Calculated properties

Q: What does DFT-HSE06 give for O-vacancy defect near the interface between Al₂SiO₅ and GaN(0001) (5.0 Å on the Al₂SiO₅ side of interface 1 (Ga-face GaN(0001)/a-Al₂SiO₅), 2 Al + 1 Si coordinated site) (remark: one site in one model)?
A: The net spin moment of the cell at charge +1 is 1 μB, the shortest Si-Al distance across the vacancy in charge state +1 is 3.97 Å and the maximum Hirshfeld spin moment on a single atom (Si), charge state +1 is 0.58 μB.

Task: estimate the DFT-r2SCAN result for an O atom (bonded to 3 In and 1 Zn; 3.45 Å from the defect) at an O vacancy (charge +2; the missing O was bonded to 1 In and 2 Ga; nearest metals Ga at 2.2 Å, In at 2.2 Å, Ga at 2.8 Å, Zn at 3.0 Å and In at 3.1 Å) in amorphous InGaZnO_x (In/Ga/Zn molar ratio 2/3/1) (remark: such values missed their lab check; a learned potential made the glass).
Answer: oxygen-17 quadrupolar coupling C_Q -2.12 MHz and asymmetry parameter of the nuclear quadrupole interaction 0.50

Task: estimate the DFT-PBEsol result for the band of the symmetric C-H stretch of CH3 bonded to Si (one mode per cell) at the reacting site after the step SiH3CH3(g) → SiH3* + CH3* (at two bonded surface atoms (bare Si and bare Si)) on H-terminated Si(110) (apart from the reaction site) (slab model with a cell area of 1.3 nm²) (remark: not checked against measurements; the product may have lower forms; rough, from few k-points).
Answer: sum of the two in-plane components of the infrared intensity per cell 6.1 km/mol

Q: What does DFT-HSE06 give for Mo on Al's site in alpha-Al2O3 in R-3c (charge -1, spin 1, about C3 symmetry, nucleus: Al with 6 O at 1.88 to 2.00 Å, 2.53 Å from the atom with the most spin) (remark: the isotropic part lacks core polarization)?
A: The smallest-magnitude principal value of the ²⁷Al hyperfine tensor is -9.66 MHz, the intermediate-magnitude principal value of the ²⁷Al hyperfine tensor is -10.8 MHz and the largest-magnitude principal value of the ²⁷Al hyperfine tensor is -10.8 MHz.

Task: estimate the PBE0-D3(BJ)/SMD//B3LYP-D4 result for the hydrolysis of the Si-Si bond in Si(OH)₃-SiH₂F (a cluster model of silicon) in aqueous solution (associative mechanism, in pure water, 3 extra water molecules treated explicitly) (remark: this method missed its lab check; the change with temperature is unreliable).
Answer: log10 of the pseudo-first-order Eyring rate constant per bond in s⁻¹ at 80 °C in pure water -3.0 and log10 of the pseudo-first-order Eyring rate constant per bond in s⁻¹ at 160 °C in pure water -1.9

Task: estimate the DFT-r2SCAN result for Co_Ge at a Lomer edge dislocation in Ge in Fd3̄m (Burgers vector 1/2⟨110⟩, line along ⟨110⟩, glide plane (001), core structure: 5/7 ring, one defect per 16.1 Å of line) (remark: an electronic state is unsure; the crystal between the cell's cores is strongly sheared).
Answer: shortest bond length of Co at the dislocation core in the -1 charge state 2.26 Å, Löwdin charge on Co at the dislocation core in charge state -1 0.67 e, Hirshfeld magnetic moment of Co at the dislocation core in charge state -1 1.61 μB, distance r from the core center, most stable site, charge state -1 5.9 Å and excess Voronoi cell volume in the defect-free core at its preferred segregation site (charge state -1) -0.3 %

Q: What does DFT (LDA) give for (Bi, Na) co-doped BaZrO₃ perovskite (1 Bi and 1 Na on Ba sites per 8 f.u.) (lowest-energy ordering sampled, stress-free Pm structure, pseudocubic axes labeled so that a ≤ b ≤ c) (remark: not checked against measurements; includes local shifts around the defects)?
A: The polar displacement parallel to a averaged over zirconium sites is 0.000 Å, the mean Zr polar displacement ⟨u_b⟩ is 0.042 Å and the mean polar displacement Δ_Zr along c is 0.052 Å.

Task: estimate the rev-vdW-DF2 result for a layer of atomic O on the N-terminated ε-TaN(10-11) surface (4.8 O/nm²) (remark: this method missed its lab check on pure metals).
Answer: E_ads per O atom vs. gas-phase H₂O − H₂, negative when exothermic -1.97 eV

Task: estimate the r2SCAN+rVV10 result for a vacuum-separated HfO₂ (011) slab containing 8 cation planes and constructed from the non-centrosymmetric orthorhombic structure (space group Pca2_1) (1 N on O sites at the positive face and as many added H⁺ at the negative face per 37 Å² cell, polar c axis) (remark: not checked against measurements; the bare film is only metastable; sensitive to the arrangement of H).
Answer: ionization potential change ΔI compared with the bare slab (bulk valence band top to vacuum level, both faces averaged) -0.04 eV

Task: estimate the optB88-vdW//rev-vdW-DF2 result for CH* + O* → OH* + C* on the Ir(100) surface (remark: not checked against measurements).
Answer: reaction energy E_rxn, non-interacting separate adsorbates 0.09 eV

Q: What does RPBE on r2SCAN geometries give for the recoil ejection of Cl from the surface of rearranged amorphous InGaZnO₄ with OH, then modified by adding 1.7 HCl per nm² (chlorine at the very top of the slab, attached through 1 Cl–Ga bond, recoiling perpendicularly outward, 0 K, 1.16 nm² cell) (remark: not checked against measurements; a learned potential made the glass)?
A: The vertical dissociation energy for removing a neutral chlorine atom at fixed geometry is 4.16 eV.

Task: estimate the DFT-PBEsol result for an ordered alloy with S substituting for 1 of 16 W atoms in W in Im3̄m (charge-neutral W₁₅S cell with P4mm symmetry, under [100] uniaxial tensile stress, remaining stresses zero) (remark: the cell distorts with no load, and only one orientation of that was followed).
Answer: σ_true (tension, ε = 11.2%) 22.8 GPa, σ_true (tension, ε = 12.5%) 22.7 GPa, σ_true (tension, ε = 15%) 22.5 GPa and σ_true (tension, ε = 17.5%) 21.9 GPa

Q: What does harmonic transition-state theory on RPBE//rev-vdW-DF2 give for dissociation of adsorbed Si₂H₆ into 2 adsorbed SiH₃ on Ru(0001) at a Cl precoverage of 5.9 nm⁻² (periodic surface cell of 1.02 square nanometres) (remark: the barrier may be too low, as DFT didn't follow the whole path)?
A: The log10(k_rev/s⁻¹) at 300 °C, per site at unit coverages is -0.6 and the base-10 logarithm of the reaction probability per incident gas molecule at 300 °C, if not blocked by the layer is -0.1.

Q: What does r2SCAN+rVV10//rev-vdW-DF2 give for the reaction Ti(CH3)2Cp2* → Ti(cyclo[CCHCHCHCH])(CH3)2(Cp)* + H* on Si-terminated C54-TiSi2(111) precovered with 13.2 H per nm² (1.82 nm² cell) (remark: the same calculation in rev-vdW-DF2 missed its lab check on clean surfaces' barriers; the surface itself rearranges; the layer rearranges into a lower form than its reference; the layer has a lower arrangement that the search missed; counts from the reactant's rearranged layer; the top may be too high, as its layer is in a higher form than the reactant's; the search may have missed a lower arrangement of the layer; may include a further rebuilding of the surface)?
A: The forward barrier E_a,fwd, referenced to the adsorbed reactant is 1.75 eV.

Task: estimate the RPBE on r2SCAN geometries result for vacancy-mediated migration of Si in ScAl in Pm3̄m (substitutional on the Al site, paired with an Al vacancy, chemical potentials limited by the elemental phases or spontaneous vacancy formation, competing compounds neglected) (remark: the same calculation in r2SCAN missed its lab check; the whole cell distorts, so it may depend on the cell's size; an upper bound; diffusion in real samples may be far faster).
Answer: activation energy for diffusion including vacancy formation in the scandium-rich limit 2.56 eV and activation energy for diffusion including vacancy formation in the aluminum-rich limit 3.43 eV

Task: estimate the harmonic transition-state theory on RPBE//rev-vdW-DF2 result for O transfer to the surface (MoO₂Br₂* → MoOBr₂* + O*) on the Si-terminated Mo₃Si(110) slab with a preadsorbed Mo layer of 17.7 atoms nm⁻² (periodic surface cell of 1.35 square nanometres) (remark: the barrier may be too high, as the path starts above the reactants' lowest state; may be too fast, as any rise to the separated fragments isn't counted).
Answer: log10 of the reactive sticking coefficient at 300 °C 0.0

Q: What does HSE06//r2SCAN+rVV10 give for the removal of one surface atom as SiF4(g) on α-quartz SiO₂(0001) slab with 9.7 F per nm² and 1.4 adsorbed HF per nm² (in-plane supercell area: 1.44 nm2) (remark: not checked against measurements; a rebuilt layer, which a real surface needn't reach; an upper bound)?
A: The minimum removal energy over the sites sampled, any ligands coming from the surface is 1.56 eV.

Q: What does optB88-vdW//rev-vdW-DF2 give for SiH₃CH₃_ad → CH₃_ad + SiH₃_ad on Br-precovered NbSi₂(101̄2) (Si-term., 6.5 Br_ad/nm²) (periodic surface cell of 1.53 square nanometres) (remark: not checked against measurements; the surface itself rearranges; an adsorbed state may be short-lived)?
A: The reaction energy E_rxn, non-interacting separate adsorbates is 0.33 eV.

Q: What does rev-vdW-DF2 give for F in a subsurface interstice of ferromagnetic Co(0001) (energetically most favourable site up to 2.15 Å into the slab, at 2.1 F atoms per square nanometre)?
A: The vertical position of F above the clean surface's outermost atoms is -0.88 Å, the nearest-neighbor F–Co distance is 1.94 Å, the partial charge on F from Bader analysis is -0.72 e and the change in the slab's magnetic moment is 1.1 μB.

Task: estimate the DFT-r2SCAN result for the C–vacancy complex (C(P)–V(P)) in zinc-blende InP in F4̄3m (q = 0) (remark: such values missed their lab check, which had only other elements; one k-point can split like atoms by about 0.3 eV).
Answer: initial-state chemical shift of the phosphorus 2p binding energy for one atom 5.6 Å from the centre of the defect, referenced to the perfect lattice 0.17 eV and initial-state chemical shift of the phosphorus 2p binding energy for one atom 6.2 Å from the centre of the defect, referenced to the perfect lattice -0.08 eV

Q: What does DFT-r2SCAN give for the S–N complex (S(C)–Nᵢ) in 4H-SiC (4H phase, q = -1, C lattice site with 4 C–Si distances of 1.88–1.90 Å) (remark: such values missed their lab check; the frozen core may make Si's shifts 10 to 20% too large)?
A: The mean initial-state Si 2p binding energy shift of 2 atoms at 1.7 Å from the defect centre, relative to the pristine crystal is -0.30 eV, the Si 2p binding energy shift from the defect-free crystal in the initial-state approximation, for one atom 2.7 Å from the defect centre (lower value of 2 site types at this distance) is -0.74 eV, the Si 2p BE shift vs. defect-free bulk in the initial-state approximation (single atom 2.7 Å from the defect centre, higher-valued of 2 environments at this distance) is -0.67 eV, the initial-state chemical shift of the silicon 2p binding energy for one atom 2.8 Å from the centre of the defect, referenced to the perfect lattice is 0.22 eV and the initial-state chemical shift of the silicon 2p binding energy for one atom 2.9 Å from the centre of the defect, referenced to the perfect lattice is 0.18 eV.

Task: estimate the r2SCAN+rVV10 result for a Ru substitutional on Cd in cubic CdTe (remark: the spin is unsure).
Answer: local magnetic moment on the Ru atom in charge state -1, within its PAW sphere 2.17 μB

Q: What does PBEsol ΔSCF on r2SCAN+rVV10 geometries give for a surface Ti atom (bonded to 5 O, and to O of the adsorbate; 0.9 Å below the adsorbate-free surface's top heavy atom; one of 2 alike) beside intact adsorbed acetylacetone (enol) on clean (101) face of TiO₂ in the anatase structure (at a coverage of 0.86/nm²) (remark: less sure, as electrons probably drifted into a level that the hole pulls down; less sure for a transition metal in a compound)?
A: The Ti 2p3/2 CLS relative to the substrate component is -0.13 eV.

Q: What does transition-state theory with Eckart tunneling on PBE0-D3(BJ)//ωB97X-D3(BJ) give for the gas-phase oxidative addition RhH(PF3)3 + CH4 → RhH2(CH3)(PF3)3 (remark: the same calculation in ωB97M-V missed its lab check on rates; may be far slower at low pressure)?
A: The base-10 logarithm of the limiting high-pressure rate constant k_∞ in cm³ molecule⁻¹ s⁻¹ at 100 °C is -24.5, the base-10 logarithm of the limiting high-pressure rate constant k_∞ in cm³ molecule⁻¹ s⁻¹ at 200 °C is -22.0, the base-10 logarithm of the limiting high-pressure rate constant k_∞ in cm³ molecule⁻¹ s⁻¹ at 300 °C is -20.4 and the base-10 logarithm of the limiting high-pressure rate constant k_∞ in cm³ molecule⁻¹ s⁻¹ at 400 °C is -19.2.